compound  symmetry  case  functional  remark  electron effective mass m* [m_0]
trigonal GeP2O6F2  No. 147  constrained to the TiP2O6F2 lattice  mBEEF  -  0.81
monoclinic C10H24P2O4  No. 12  -  r2SCAN+D3(BJ)  -  1.94
monoclinic Zr2TiPtS8  No. 10  -  rev-vdW-DF2  doubtful: the gap is so narrow that the bands may be inverted  1.31
tetragonal Zn3Be2S4Se  No. 119  -  r2SCAN meta-GGA  -  0.46